Within B1WC, a K(Cs) center in cesium chloride CsCl2 in I4/mmm (1 out of 10) is found to have a calculated largest energy gap near the Fermi level of 4.116 eV and a calculated E_LUMO − E_HOMO of 4.116 eV.
Ag substituting for Sr in SrSnO3 in R-3c (25% Ag) was studied in r2SCAN (remark: doubtful: the cells may differ in a second way, such as a distortion that only some of them made, so their differences needn't come from the stated change), where its lattice parameter a equals 5.690 Å, its lattice parameter c equals 13.98 Å, its average distance from the impurity site to the 3 nearest atoms equals 2.234 Å and its relative change in volume per atom equals -1.297 %.
Within PBEsol, a neutral V(Zn) center (4-fold site) in Ba2MgZn3Al4 intermetallic in P-4m2 (30-site supercell) is found to have a DOS within ~0.4 eV of EF of 0.525 states/eV per atom.
The (010) surface of TaMoSi in Ima2 (12.0 Å film) was studied in BEEF-vdW, where its DOS within ~0.2 eV of EF equals 0.835 states/eV per atom.